Calculated properties

Crystal & Case & Method & Remark & ZPL position for hole capture by a center of charge -1 [eV] & Relaxation energy for hole capture in charge state -1 [eV] & Average phonon energy ⟨ħω⟩ for hole trapping at a defect of charge -1 [meV] & Lower-bound Huang-Rhys factor for capture of a hole by the defect with charge -1 & Classical hole capture barrier from the configuration coordinate diagram (initial charge -1) [eV] & Emission linewidth at 300 K for hole capture by the -1 charge state [eV] \\
\hline
C-type Dy$_{2}$O$_{3}$ & substitutional P on the O site & r²SCAN with HSE06 band edges & this method missed its lab check on levels & 3.24 & 0.83 & 49 & 17.1 & 1.73 & 0.55 \\